a-SiO2 (4.1 F/nm²), etch step (*O)2SiF2 + CF4(g) → (*O)SiF3 + *OCF3 (CF4 breaking the Si-O back bond; once the site has reacted with 1 HF), at the Si that starts bonded to F at 1.56, F at 1.57, O at 1.60 and O at 1.60 Å, whose 1.60 Å bond breaks, 1.45 nm² cell by HSE06-D3(BJ)//r2SCAN+rVV10 (remark: one edge is a state of the slab's back; one patch of a glass that a learned potential made; one site of one small amorphous model; the surface is metastable, as it has a lower form) => theoretical gap of the thin slab with its surface states (before the step) 7.67 eV, highest occupied level of the slab (before the step, relative to vacuum) -9.83 eV, lowest unoccupied level of the slab (before the step, relative to vacuum) -2.16 eV, theoretical gap of the thin slab with its surface states (at the transition state) 3.36 eV, theoretical gap of the thin slab with its surface states (with the products adsorbed) 7.72 eV